cubic SrTiO3 (Pm-3m), Ag on Ti's site by DD-RSH-CAM => nearest-neighbour Ag–O distance, charge state +1 1.95 angstrom, distance of the Ag atom from the lattice site, charge +1 0.00 angstrom, nearest-neighbour Ag–O distance, charge state -1 2.07 angstrom, distance of the Ag atom from the lattice site, charge -1 0.00 angstrom, nearest-neighbour Ag–O distance, charge state -2 2.10 angstrom, distance of the Ag atom from the lattice site, charge -2 0.00 angstrom
B-Nb2O5 (C2/c), Ag on Nb's site by r2SCAN meta-GGA => nearest-neighbour Ag–O distance, charge state -3 2.05 angstrom, distance of the Ag atom from the lattice site, charge -3 0.10 angstrom, nearest-neighbour Ag–O distance, charge state -4 2.19 angstrom, distance of the Ag atom from the lattice site, charge -4 0.07 angstrom
Pb2ZrTiO6 (PZT 50/50) (R3m, no. 160), substitutional silver on the lead site (Ag_{Pb}), on the 3a site with 9 O neighbours at a mean 2.77 Å by r2SCAN meta-GGA => nearest-neighbour Ag–O distance, charge state +1 2.00 angstrom, distance of the Ag atom from the lattice site, charge +1 1.38 angstrom, nearest-neighbour Ag–O distance, charge state 0 2.16 angstrom, distance of the Ag atom from the lattice site, charge 0 0.43 angstrom, nearest-neighbour Ag–O distance, charge state -1 2.55 angstrom, distance of the Ag atom from the lattice site, charge -1 0.23 angstrom